| compound | symmetry | theory | lowest zone-centre optic mode frequency (negative when imaginary) [1/cm] |
|---|---|---|---|
| Y₃AuCu₂ | P4/mmm | PET-MAD-S 1.6 (machine-learned potential) | 52.68 |